First-principles data

[HSE06 hybrid DFT] (110) MgTaNi2 surface [P4/mmm, #123], 6.5 Å thick film: work function = 4.1 eV
[r²SCAN+SOC] (110) MgZr2Mo surface [P4/mmm, #123], 4.8 Å thick film: work function = 3.8 eV
[r²SCAN+rVV10] (10-11) VMo6 surface [R-3m, #166], 11.2 Å thick film: work function = 4.0 eV
[r²SCAN+SOC] (100) YZrBi surface [I4/mmm, #139], 8.5 Å thick film: work function = 3.6 eV
[vdW-DF-cx] Zr4FeAg, (110) film, about 9 Å thick, with Ti for the outermost Zr: work function = 2.7 eV
[GGA-PBEsol] (110) Rh5Pt3 surface [P4/mmm, #123], 9.6 Å thick film: work function = 5.4 eV
[GGA-PBEsol] (010) ScAsTe surface [Pnma, #62], 3.9 Å thick film: work function = 4.8 eV
[GGA-PBEsol] Pd2AuCu2 [C2/m], (001) surface, 8.6 Å film: work function = 4.7 eV